DFT results

the aqueous oxidation of the Ge-Si bond of GeHF2-SiH3 (a cluster model of SiGe) by peracetic acid, 3 further explicit waters, etchant at 1 mol/L, multistep oxidation; ωB97M-V/SMD//B3LYP-D4 (remark: this method missed its lab check); Gibbs free energy of the reactant complex relative to the separated reactants at 25 °C: 20.6 kJ mol⁻¹; Gibbs energy of the uncleaved intermediate referenced to infinitely separated reactants at 25 °C: 69.4 kJ mol⁻¹; Gibbs energy of the second transition state relative to the separated reactants (2 Ge-O bonds form, Ge-Si breaks, O-O breaks and 2 H transfers, 25 °C): 78.9 kJ/mol; relative Gibbs energy of the post-reaction complex (25 °C, separated reactants as zero): -437.3 kJ mol⁻¹